We ran HSE06-D3(BJ)//r2SCAN+rVV10 on the reaction BCl3(g) → BCl2* + Cl* (dissociative adsorption) at the two atoms of one dimer (bare Si and bare Si) on (001)-oriented Si with an otherwise Cl-saturated 2×1 surface reconstruction (lateral cell size 2.36 nm²) (remark: its k-points omit Γ, so the gap may be too wide) and found that its calculated thin-slab E_g including surface states prior to reaction is 1.56 eV, its ε_HOMO of the starting slab relative to the vacuum level is -6.32 eV, its energy of the slab's lowest unoccupied state relative to the vacuum level before reaction is -4.76 eV, its calculated gap between the highest occupied and lowest unoccupied levels of the thin slab at the transition state (surface states included) is 1.47 eV and its calculated E_gap (thin slab, incl. surface states, products adsorbed) is 2.29 eV. We ran HSE06-D3(BJ)//r2SCAN+rVV10 on the etch step (*O)2Si(OH)2 + HF(g) → (*O)SiF(OH)2 + *OH (HF breaking the Si-O back bond; once the site has reacted with 1 H2O) on hydroxylated α-cristobalite SiO2(101) (4.9 OH/nm², single silanols) (1.63 nm² slab model) and found that its calculated E_g of the thin slab before reaction, surface states included is 7.73 eV, its position of the slab's highest filled level prior to reaction, with the vacuum level set to zero is -9.36 eV, its slab LUMO energy vs. vacuum before the reaction step is -1.63 eV, its calculated gap between the highest occupied and lowest unoccupied levels of the thin slab at the TS, including surface states is 7.64 eV and its calculated electronic gap of the thin slab model with surface-bound products, counting surface states is 7.48 eV. We ran r2SCAN+rVV10 on the etch step (*N)2(*NH)Si(OH) + HF(g) + HF(g) → (*N)2(*NH)SiF + HF(g) + H2O(g) (HF replacing OH, with a second HF as the proton's relay) on OH/NH-terminated β-Si3N4(0001) (6.0 OH/nm², 6.0 NH/nm²) (1.50 nm² slab model) (remark: one edge is a state of the slab's back; the surface is metastable, as it has a lower form) and found that its calculated E_g of the thin slab before reaction, surface states included is 4.62 eV and its calculated electronic band gap of the thin slab model at the end of the step, including surface states, with any evolved gas removed is 4.62 eV. We ran HSE06-D3(BJ)//r2SCAN+rVV10 on the etch step *AlF + *N + HF(g) + HF(g) → *AlF-F + *N-H + HF(g) (HF splitting its H-F bond over AlF and N, with a second HF as the proton's relay) on (10-10) face of AlN with one F adsorbed on each topmost Al site and one H on each topmost N site (0.93 nm² slab model) and found that its calculated E_g of the thin slab before reaction, surface states included is 6.05 eV, its position of the slab's highest filled level prior to reaction, with the vacuum level set to zero is -9.18 eV, its slab LUMO energy vs. vacuum before the reaction step is -3.14 eV, its calculated electronic band gap of the thin slab model at the end of the step, including surface states, with any evolved gas removed is 6.04 eV, its E_HOMO of the reacted slab (E_vac = 0, any gas product removed) is -9.15 eV and its lowest unoccupied energy level of the slab relative to vacuum after the reaction step and removal of any gaseous product is -3.10 eV. We ran HSE06-D3(BJ)//r2SCAN+rVV10 on the etch step (*Si)2SiH2 + H(g) → (*Si)SiH3 + *Si• (H• breaking the Si-Si back bond; once the site has reacted with 1 H2) on Si0.5Ge0.5(100)(2×1) with two H per dimer (one on each atom) (at a site with one Si that starts bonded to H at 1.49, H at 1.49, Si at 2.35 and Si at 2.35 Å, whose 2.35 Å bond breaks, 1.22 nm² cell) (remark: its k-points omit Γ, so the gap may be too wide; one random arrangement of the alloy) and found that its calculated E_g of the thin slab before reaction, surface states included is 2.15 eV, its position of the slab's highest filled level prior to reaction, with the vacuum level set to zero is -5.28 eV, its slab LUMO energy vs. vacuum before the reaction step is -3.13 eV and its calculated electronic gap of the thin slab model with surface-bound products, counting surface states is 1.17 eV.